Simulation summary

RbKMoSe4 (P21/m) was studied in r2SCAN+rVV10, where its enthalpy of formation equals -0.97 eV atom⁻¹.